{"formula": "CSi3", "sg": "P3m1", "case": "(11-20) surface, 6.8 Å film", "xc": "DFT-PBE", "electron affinity [eV]": 4.5}